First-principles data

Compound & Functional & Remark & Thermodynamic threshold energy at 0 K [eV] \\
\hline
the gas-phase ion-pair formation e⁻ + CF2ClBr → CFClBr⁺ + F⁻ + e⁻ & CCSD(T)//ωB97X-D3(BJ) & not checked against measurements & 9.62 \\